Computed values

* Cs3PuSb2Te6 in C2/m, no. 12: r2SCAN+rVV10 main component Vzz of the EFG tensor at Sb -2.01 ×10²¹ V/m², EFG asymmetry parameter η at the Sb site 0.17, magnitude of CQ(Sb) 26.3 MHz, highest pure quadrupole resonance frequency of antimony 7.85 MHz